At the DFT (r2SCAN) level, a Zn atom (bonded to 5 O; 3.70 Å from the defect) at interstitial H (charge +1; as a hydroxyl; nearest metals Zn at 2.2 Å, In at 2.5 Å, In at 2.6 Å, Ga at 2.6 Å and In at 2.7 Å) in am-InGaZnO₄ (remark: not checked against measurements; a learned potential made the glass; without the cell's charged background, about 0.2 eV higher per unit of positive charge; with the core hole its sign may differ) shows an initial-state Zn 1s binding-energy shift (relative to its element's mean in the defect-free film) of -0.12 eV and an initial-state Zn 1s binding-energy shift (relative to the same atom without the defect) of 0.04 eV.